Calculated properties

[r2SCAN meta-GGA] La3CeNd2N6 in C2/m: La 5d partial density of states at the Fermi level per eV per La atom = 0.30, La 4f partial density of states at the Fermi level per eV per La atom = 0.027, Ce 5d partial density of states at the Fermi level per eV per Ce atom = 0.15, Ce 4f partial density of states at the Fermi level per eV per Ce atom = 1.00, Nd 5d partial density of states at the Fermi level per eV per Nd atom = 0.29, N 2p partial density of states at the Fermi level per eV per N atom = 0.031